First-principles data

diffusion of Si along the Σ3 (111) symmetric tilt grain boundary with a [11̄0] tilt axis in bcc W; RPBE (remark: the same calculation in r2SCAN missed its lab check); energy of the substitutional Si above the most stable state of Si there: 0.24 eV; energy of the Si interstitial or interstitialcy above the most stable state of Si there: 0.00 eV